Simulation summary

With DFT (r2SCAN), we obtain for Si [Fd-3m] (under a constant hydrostatic pressure of 8 GPa, in tension along [111], other stresses relaxed, stress and strain counted from the hydrostatic state) a lateral strain normal to both the tensile axis and [1-10] at 1% elongation of -0.2 %, a lateral strain normal to both the tensile axis and [1-10] at 2.5% elongation of -0.6 %, a lateral strain normal to both the tensile axis and [1-10] at 5% elongation of -1.0 %, a lateral strain normal to both the tensile axis and [1-10] at 7.5% elongation of -1.5 %, a lateral strain normal to both the tensile axis and [1-10] at 10% elongation of -1.9 % and a lateral strain normal to both the tensile axis and [1-10] at 12.5% elongation of -2.3 %.